When ordered Mo₀.₅W₀.₅S₂ (No. 187) (+1.6% biaxial strain in the (0001) plane) is calculated with GFN1-xTB (tight binding) (remark: doubtful: it relaxed to a cell whose proportions differ from the given one's by over 8%), the electron effective mass is 0.80 electron masses.